First-principles data

non-crystalline ZrO2, reaction Zr-O + H2S → Zr-SH + H-O of one molecule with one Zr-O bond, at one 2.04 Å bond picked as typical, with the attacked Zr bonded to 6 O, and the leaving O to 3 Zr at angles of 106° and 142° to the bond, before the molecule comes by r2SCAN+rVV10 (remark: a learned potential made the glass) → Bader charge on the attacked Zr atom 2.65 e, q_Bader(leaving O) -1.31 e